- W2IrRh, (110) film, about 8 Å thick, with Co for the outermost Rh: DFT (PBEsol) (remark: doubtful) largest spin moment on one atom 0.450 μB
- RhMn$_{3}$Te$_{8}$, 2D sheet: HISS largest spin moment on one atom 3.861 μB
- CrMoCN (P$\bar{3}$m1, trigonal), (11$\bar{2}$0) slab, 6.9 Å film: r2SCAN meta-GGA (remark: doubtful: differences from other cells or methods may come from unequal k-meshes, smearings or other settings) largest spin moment on one atom 1.986 μB
- Sr2SnO4 (P42/ncm), Mo substituting for Sn, 1 in 4: SCAN0 (remark: doubtful: differences from other cells or methods may come from unequal k-meshes, smearings or other settings) largest spin moment on one atom 1.659 μB